Formula & Symmetry & Case & Functional & γ$_{surf}$ [J/m2] \\
\hline
TlHfS$_{2}$Cl & P2$_{1}$/m & (001) slab, 8.4 Å thick film & hybrid DFT (HSE06) & 0.07 \\